Calculated properties

Measurements on SiO2 (phase not stated) find a mean surface energy of 0.287 J/m² (surface free energy in vacuo). According to LDA, the (100) surface of α-cristobalite SiO2 [P43212] (5.1 Å film) (remark: doubtful: it includes the strain energy of another functional's geometry) has a surface energy of 0.77 J/m².

According to r²SCAN+D3(BJ), Vac_{Ga}^× (site 2 of 3) in In2Ga3AlP6 [P3m1] (36-atom supercell) (remark: doubtful: the moment doesn't fit the electron count, so bands are partly filled on this k-mesh) has a net spin moment of the cell of 1.689 μB and a largest spin moment on one atom of 0.251 μB.

According to r²SCAN+rVV10, Nb2SeS3Br4 [Cm] (remark: doubtful: it includes the strain energy of another functional's geometry) has a formation energy of -1.11 eV per atom.

At the HSE06@PBE level, HfZrSi2O8 [Pm] shows a calculated band gap of 6.27 eV.

At the PET-MAD-S 1.6 (machine-learned potential) level, the (11-20) surface of GeSi2 [P3m1] (3.9 Å film, hydrogen-capped) shows a surface energy relative to the bulk and H2 molecules of 0.282 J/m².

According to PBE, a neutral O vacancy (next to 1 Cd and 3 Zn) in CdZnO2 [P3m1] (36-atom cell) has a mean outward shift of the defect site's first shell of neighbours of 0.037 Å and a largest shift of a host atom of 0.445 Å.

Measurements on bulk AlAs (cubic, F-43m) find a smallest direct gap of 2.95 eV. According to PBE, a (10-10)-oriented surface of wurtzite aluminum arsenide (17.4 Å slab) has a calculated smallest direct gap of 1.748 eV.

According to r2SCAN, HfFeGe [P-62m] (remark: doubtful) has a net magnetic moment of 0.65 μB per atom.

According to r2SCAN, the (100) surface of Zr4TiC5 [C2/m] (19.0 Å film) has a calculated band gap of 0.00 eV.

According to PBE, the (100) surface of NbAs2 [C2/m] (4.1 Å film) has a surface energy of 1.01 J/m².

According to PBEsol, HfSi3O8 [C2] has a lattice constant a of 7.485 Å, a lattice constant b of 7.634 Å and a lattice constant c of 7.520 Å.

Measurements on SnS2 (P-3m1) find an electron affinity of 4.16 eV (single crystal, 300 K, slight surface contamination, possible band bending, XPS and IPES). At the revPBE+D3(BJ) level, a two-dimensional structure of 2H-tin disulfide [P-3m1] (4L) shows an electron affinity of 5.43 eV.

According to PBEsol, Y_{Zr} in ZrNbO4 [P-4m2] (1 out of 4) has a density of states within about 0.4 eV of the Fermi level of 0.394 states/eV per atom.

As measured, HfO2 (phase not stated) has a band gap of 6.0 eV (gate dielectric). According to GW (G0W0 from PBEsol), tetragonal hafnia has a calculated band gap of 6.20 eV.

At the rVV10 level, a two-dimensional structure of rhombohedral boron nitride (1L nanosheet) shows an ionization potential of 5.85 eV.

At the SevenNet-l3i5 (machine-learned potential) level, SiGe3O8 [P3m1] shows a formation energy of -1.81 eV per atom.